Calculated properties

Ra2YbB6O12 (space group R-3) by r²SCAN -> Yb 4f electron count per atom (filled states) 13.9
V2Ni (space group P42/mnm) by r2SCAN+SOC -> MAE per unit volume 0.039 MJ/m³, E_MCA 0.0063 meV per magnetic atom